Calculated properties

HSE12s run on Al1 Gd3 O1 [P-4m2] finished: electronic density of states near the Fermi level (within about 0.4 eV) = 0.463 states/eV per atom, largest atomic spin magnetic moment = 7.133 Bohr magnetons